Calculated properties

reaction 1/2 [NiCl2]2(g) + 2/3 SiH3CH3(g) → Ni(s) + 2/3 SiCl3CH3(g) + H2(g)
functional: rev-vdW-DF2
remark: this method missed its lab check, putting depositions too far uphill
electronic reaction energy: -2.64 eV
reaction free energy with each gas at 1 bar (200 °C): -2.67 eV
reaction free energy with each gas at 1 bar (300 °C): -2.68 eV
reaction free energy with each gas at 1 bar (400 °C): -2.68 eV

reaction 2 Al(CH3CH(CH2)CH3)3(g) + 1/2 [Cu(iPr-amd)]2(g) → CuAl(s) + Al(CH3CH(CH2)CH3)2(iPr-amd)(g) + 4 CH3C(CH2)CH3(g) + 2 H2(g), iPr-amd: N,N'-diisopropylacetamidinate
functional: optB88-vdW//rev-vdW-DF2
remark: this method missed its lab check, putting depositions too far uphill
electronic reaction energy: 0.36 eV
reaction free energy with each gas at 1 bar (200 °C): -3.31 eV
reaction free energy with each gas at 1 bar (300 °C): -3.96 eV
reaction free energy with each gas at 1 bar (400 °C): -4.61 eV

W(CH3)6(g) + 6 O2(g) → W(s) + 6 CO2(g) + 9 H2(g)
functional: r²SCAN+rVV10//rev-vdW-DF2
remark: this method missed its lab check, putting depositions too far uphill
electronic reaction energy: -23.36 eV
reaction free energy with each gas at 1 bar (200 °C): -28.85 eV
reaction free energy with each gas at 1 bar (300 °C): -29.73 eV
reaction free energy with each gas at 1 bar (400 °C): -30.62 eV

reaction Ru(cymene)(chd)(g) + 5/2 (CH3)3CNH2(g) → Ru(s) + 47/4 C2H4(g) + 5/2 HCN(g), chd: 1,3-cyclohexadiene, cymene: p-cymene
functional: r²SCAN+rVV10//rev-vdW-DF2
remark: this method missed its lab check, putting depositions too far uphill
electronic reaction energy: 14.51 eV
reaction free energy with each gas at 1 bar (200 °C): 4.75 eV
reaction free energy with each gas at 1 bar (300 °C): 2.95 eV
reaction free energy with each gas at 1 bar (400 °C): 1.17 eV

reaction 5 Mo(C6H6)2(g) + 3 SiCl4(g) + 6 H2(g) -> Mo5Si3(s) + 10 C6H6(g) + 12 HCl(g), per formula unit of Mo5Si3
functional: RPBE//rev-vdW-DF2
remark: this method missed its lab check, putting depositions too far uphill
electronic reaction energy: -3.98 eV
reaction free energy with each gas at 1 bar (200 °C): -10.18 eV
reaction free energy with each gas at 1 bar (300 °C): -11.48 eV
reaction free energy with each gas at 1 bar (400 °C): -12.77 eV

reaction 1/3 [CuCl]3(g) + 1/2 chd(g) → Cu(s) + 1/2 C6H6(g) + HCl(g), chd: 1,3-cyclohexadiene
functional: optB88-vdW//rev-vdW-DF2
remark: this method missed its lab check, putting depositions too far uphill
electronic reaction energy: -0.29 eV
reaction free energy with each gas at 1 bar (200 °C): -0.71 eV
reaction free energy with each gas at 1 bar (300 °C): -0.79 eV
reaction free energy with each gas at 1 bar (400 °C): -0.86 eV

the reaction 1/2 [CoCl2]2(g) + 5 SiH3Cl(g) → CoSi2(s) + 1/2 SiCl4(g) + 5/2 SiCl2(g) + 15/2 H2(g)
functional: RPBE//rev-vdW-DF2
remark: this method missed its lab check, putting depositions too far uphill
electronic reaction energy: 0.17 eV
reaction free energy with each gas at 1 bar (200 °C): -2.64 eV
reaction free energy with each gas at 1 bar (300 °C): -3.15 eV
reaction free energy with each gas at 1 bar (400 °C): -3.67 eV

the reaction MoH2Cp2(g) + 2 SiH3CH3(g) → MoSi2(s) + CpH(g) + 7/2 C2H2(g) + 11/2 H2(g)
functional: rev-vdW-DF2
remark: this method missed its lab check, putting depositions too far uphill
electronic reaction energy: 7.67 eV
reaction free energy with each gas at 1 bar (200 °C): 2.47 eV
reaction free energy with each gas at 1 bar (300 °C): 1.53 eV
reaction free energy with each gas at 1 bar (400 °C): 0.59 eV

the reaction 3/2 [Cu(iPr-amd)]2(g) + 4 Al(CH3)3(g) → Cu3Al(s) + 3 Al(iPr-amd)(CH3)2(g) + 3 C2H4(g) + 3 H2(g), iPr-amd: N,N'-diisopropylacetamidinate
functional: rev-vdW-DF2
remark: this method missed its lab check, putting depositions too far uphill
electronic reaction energy: -3.84 eV
reaction free energy with each gas at 1 bar (200 °C): -5.86 eV
reaction free energy with each gas at 1 bar (300 °C): -6.19 eV
reaction free energy with each gas at 1 bar (400 °C): -6.53 eV

the reaction TiF4(g) + 7/3 (CH3)2NNH2(g) → TiN(s) + 7/3 CH3NCH2(g) + 1/6 N2(g) + NH3(g) + 4 HF(g)
functional: r²SCAN+rVV10//rev-vdW-DF2
remark: this method missed its lab check, putting depositions too far uphill
electronic reaction energy: 2.59 eV
reaction free energy with each gas at 1 bar (200 °C): -0.63 eV
reaction free energy with each gas at 1 bar (300 °C): -1.22 eV
reaction free energy with each gas at 1 bar (400 °C): -1.81 eV

the reaction Sc(acac)3(g) + SiCl4(g) → ScSi(s) + 9/2 C2H2(g) + 6 CO(g) + 4 H2(g) + 4 HCl(g), acac: acetylacetonate
functional: optB88-vdW//rev-vdW-DF2
remark: this method missed its lab check, putting depositions too far uphill
electronic reaction energy: 27.73 eV
reaction free energy with each gas at 1 bar (200 °C): 13.93 eV
reaction free energy with each gas at 1 bar (300 °C): 11.49 eV
reaction free energy with each gas at 1 bar (400 °C): 9.05 eV

the reaction 3 Rh(acac)3(g) + 4/3 Si3H8(g) → Rh3Si4(s) + 9 CH3CCH(g) + 9 CH2CO(g) + 5/6 H2(g) + 9 H2O(g), acac: acetylacetonate
functional: optB88-vdW//rev-vdW-DF2
remark: this method missed its lab check, putting depositions too far uphill
electronic reaction energy: 23.26 eV
reaction free energy with each gas at 1 bar (200 °C): 3.07 eV
reaction free energy with each gas at 1 bar (300 °C): -0.79 eV
reaction free energy with each gas at 1 bar (400 °C): -4.62 eV

the reaction Mo(C6H6)2(g) + 13/2 N2H4(g) → MoN(s) + 12 HCN(g) + 13 H2(g)
functional: optB88-vdW//rev-vdW-DF2
remark: this method missed its lab check, putting depositions too far uphill
electronic reaction energy: 10.42 eV
reaction free energy with each gas at 1 bar (200 °C): -5.12 eV
reaction free energy with each gas at 1 bar (300 °C): -7.61 eV
reaction free energy with each gas at 1 bar (400 °C): -10.13 eV

the reaction Ru(chd)(CO)3(g) + Al(C2H5)3(g) → RuAl(s) + chd(g) + 3 C2H4(g) + 3 CO(g) + 3/2 H2(g), chd: 1,3-cyclohexadiene
functional: rev-vdW-DF2
remark: this method missed its lab check, putting depositions too far uphill
electronic reaction energy: 4.19 eV
reaction free energy with each gas at 1 bar (200 °C): -0.64 eV
reaction free energy with each gas at 1 bar (300 °C): -1.52 eV
reaction free energy with each gas at 1 bar (400 °C): -2.38 eV

reaction TiCl4(g) + 6 SiH2I2(g) → TiSi2(s) + 4 SiClI3(g) + 6 H2(g)
functional: RPBE//rev-vdW-DF2
remark: this method missed its lab check, putting depositions too far uphill
electronic reaction energy: 0.86 eV
reaction free energy with each gas at 1 bar (200 °C): -0.33 eV
reaction free energy with each gas at 1 bar (300 °C): -0.54 eV
reaction free energy with each gas at 1 bar (400 °C): -0.77 eV

the reaction Co(iPr-amd)2(g) + 2 SiHCl3(g) → CoSi(s) + 2 CH3CH(CH3)NC(CH3)NC(CH3)CH3(g) + SiCl4(g) + H2(g) + 2 HCl(g), iPr-amd: N,N'-diisopropylacetamidinate
functional: r²SCAN+rVV10//rev-vdW-DF2
remark: this method missed its lab check, putting depositions too far uphill
electronic reaction energy: 1.87 eV
reaction free energy with each gas at 1 bar (200 °C): -0.64 eV
reaction free energy with each gas at 1 bar (300 °C): -1.08 eV
reaction free energy with each gas at 1 bar (400 °C): -1.53 eV

reaction 2 Ru(Me-amd)2(CO)2(g) + Si3H8(g) → Ru2Si3(s) + 4 CH3NCCH2(g) + 4 HCN(g) + 4 CO(g) + 10 H2(g), Me-amd: N,N'-dimethylacetamidinate
functional: optB88-vdW//rev-vdW-DF2
remark: this method missed its lab check, putting depositions too far uphill
electronic reaction energy: 14.35 eV
reaction free energy with each gas at 1 bar (200 °C): -0.42 eV
reaction free energy with each gas at 1 bar (300 °C): -3.00 eV
reaction free energy with each gas at 1 bar (400 °C): -5.60 eV

reaction Rh(acac)(CO)2(g) + 2 O3(g) → Rh(s) + 3 CO2(g) + 4 CO(g) + 7/2 H2(g), acac: acetylacetonate
functional: r²SCAN+rVV10//rev-vdW-DF2
remark: this method missed its lab check, putting depositions too far uphill
electronic reaction energy: -10.23 eV
reaction free energy with each gas at 1 bar (200 °C): -15.88 eV
reaction free energy with each gas at 1 bar (300 °C): -16.88 eV
reaction free energy with each gas at 1 bar (400 °C): -17.88 eV

reaction NiCp2(g) + SiH3CH3(g) → NiSi(s) + 5/3 CpH(g) + 2/3 CH2CHCCH(g) + 5/3 H2(g)
functional: r²SCAN+rVV10//rev-vdW-DF2
remark: this method missed its lab check, putting depositions too far uphill
electronic reaction energy: 0.89 eV
reaction free energy with each gas at 1 bar (200 °C): -0.52 eV
reaction free energy with each gas at 1 bar (300 °C): -0.79 eV
reaction free energy with each gas at 1 bar (400 °C): -1.05 eV

reaction 8/3 MoSi2(s) + Mo(C6H6)2(g) → 11/3 MoC(s) + 16/3 SiC(s) + 3 CH4(g)
functional: optB88-vdW//rev-vdW-DF2
remark: this method missed its lab check, putting depositions too far uphill
electronic reaction energy: -6.71 eV
reaction free energy with each gas at 1 bar (200 °C): -8.01 eV
reaction free energy with each gas at 1 bar (300 °C): -8.20 eV
reaction free energy with each gas at 1 bar (400 °C): -8.39 eV

reaction Ni(acac)2(g) + 5 AlH(CH3)2(g) → NiAl3(s) + 2 Al(acac)(CH3)2(g) + 5/2 H2(g) + 6 CH3(g), acac: acetylacetonate
functional: rev-vdW-DF2
remark: this method missed its lab check, putting depositions too far uphill
electronic reaction energy: 2.34 eV
reaction free energy with each gas at 1 bar (200 °C): -0.17 eV
reaction free energy with each gas at 1 bar (300 °C): -0.63 eV
reaction free energy with each gas at 1 bar (400 °C): -1.07 eV

reaction 6 Mo2N(s) + (CH3)2NNH2(g) → 2 Mo2C(s) + 8 MoN(s) + 4 H2(g)
functional: rev-vdW-DF2
remark: not checked against measurements
electronic reaction energy: -3.08 eV
reaction free energy with each gas at 1 bar (200 °C): -5.10 eV
reaction free energy with each gas at 1 bar (300 °C): -5.33 eV
reaction free energy with each gas at 1 bar (400 °C): -5.57 eV

reaction 5 TaF5(g) + 10.16 SiHCl3(g) + 11.97 H2(g) → Ta5Si3(s) + 60/17 SiF4(g) + 3.627 SiHF3(g) + 518/17 HCl(g)
functional: rev-vdW-DF2
remark: this method missed its lab check, putting depositions too far uphill
electronic reaction energy: 13.43 eV
reaction free energy with each gas at 1 bar (200 °C): 7.06 eV
reaction free energy with each gas at 1 bar (300 °C): 5.71 eV
reaction free energy with each gas at 1 bar (400 °C): 4.38 eV

reaction ZrCpCl3(g) + 5 AlH3(N(CH3)3)(g) → ZrAl3(s) + AlCp(g) + AlCl3(g) + 5 N(CH3)3(g) + 15/2 H2(g)
functional: RPBE//rev-vdW-DF2
remark: this method missed its lab check, putting depositions too far uphill
electronic reaction energy: 0.17 eV
reaction free energy with each gas at 1 bar (200 °C): -5.04 eV
reaction free energy with each gas at 1 bar (300 °C): -6.04 eV
reaction free energy with each gas at 1 bar (400 °C): -7.05 eV

the reaction Ir(acac)(CO)2(g) + 27/2 O3(g) → Ir(s) + 7 CO2(g) + 27/2 O2(g) + 7/2 H2O(g), acac: acetylacetonate
functional: RPBE//rev-vdW-DF2
remark: this method missed its lab check, putting depositions too far uphill
electronic reaction energy: -48.09 eV
reaction free energy with each gas at 1 bar (200 °C): -54.25 eV
reaction free energy with each gas at 1 bar (300 °C): -55.56 eV
reaction free energy with each gas at 1 bar (400 °C): -56.85 eV

reaction 2 MoCl5(g) + 5/2 N2H4(g) → Mo2N(s) + 2 N2(g) + 10 HCl(g)
functional: rev-vdW-DF2
remark: this method missed its lab check, putting depositions too far uphill
electronic reaction energy: -0.33 eV
reaction free energy with each gas at 1 bar (200 °C): -6.15 eV
reaction free energy with each gas at 1 bar (300 °C): -7.11 eV
reaction free energy with each gas at 1 bar (400 °C): -8.09 eV

reaction Ru(tmm)(CO)3(g) + 6 AlH3(N(CH3)3)(g) → RuAl6(s) + 6 N(CH3)3(g) + 4/3 CH3CHCH2(g) + 3 CO(g) + 8 H2(g), tmm: trimethylenemethane
functional: rev-vdW-DF2
remark: this method missed its lab check, putting depositions too far uphill
electronic reaction energy: -0.34 eV
reaction free energy with each gas at 1 bar (200 °C): -7.64 eV
reaction free energy with each gas at 1 bar (300 °C): -9.07 eV
reaction free energy with each gas at 1 bar (400 °C): -10.52 eV

reaction 2 Ni(EtCp)2(g) + 3 [Al(CH3)2Cl]2(g) + 5/2 H2(g) → Ni2Al3(s) + 3 Al(CH3)Cl2(g) + 4 cyclo[C(CHCH3)CHCHCHCH](g) + 9 CH4(g)
functional: rev-vdW-DF2
remark: this method missed its lab check, putting depositions too far uphill
electronic reaction energy: -1.88 eV
reaction free energy with each gas at 1 bar (200 °C): -7.31 eV
reaction free energy with each gas at 1 bar (300 °C): -8.42 eV
reaction free energy with each gas at 1 bar (400 °C): -9.51 eV

reaction 6 Cu(s) + O3(g) → 3 Cu2O(s)
functional: rev-vdW-DF2
remark: not checked against measurements
electronic reaction energy: -5.54 eV
reaction free energy with each gas at 1 bar (200 °C): -4.78 eV
reaction free energy with each gas at 1 bar (300 °C): -4.64 eV
reaction free energy with each gas at 1 bar (400 °C): -4.49 eV

reaction 7 AlH3(N(CH3)3)(g) + 3 [CuI]3(g) → Cu9Al4(s) + 3 AlI3(g) + 7 N(CH3)3(g) + 21/2 H2(g)
functional: rev-vdW-DF2
remark: this method missed its lab check, putting depositions too far uphill
electronic reaction energy: -9.82 eV
reaction free energy with each gas at 1 bar (200 °C): -15.71 eV
reaction free energy with each gas at 1 bar (300 °C): -16.85 eV
reaction free energy with each gas at 1 bar (400 °C): -18.00 eV

reaction Ti(CH3)2Cp2(g) → TiC(s) + 7 C(s) + 4 CH4(g)
functional: rev-vdW-DF2
remark: this method missed its lab check, putting depositions too far uphill
electronic reaction energy: -5.44 eV
reaction free energy with each gas at 1 bar (200 °C): -7.22 eV
reaction free energy with each gas at 1 bar (300 °C): -7.55 eV
reaction free energy with each gas at 1 bar (400 °C): -7.87 eV

reaction ScCp3(g) + 3/2 [AlCl3]2(g) + 6 H2(g) → Al3Sc(s) + 3 CpH(g) + 9 HCl(g)
functional: optB88-vdW//rev-vdW-DF2
remark: this method missed its lab check, putting depositions too far uphill
electronic reaction energy: 13.27 eV
reaction free energy with each gas at 1 bar (200 °C): 10.56 eV
reaction free energy with each gas at 1 bar (300 °C): 9.97 eV
reaction free energy with each gas at 1 bar (400 °C): 9.41 eV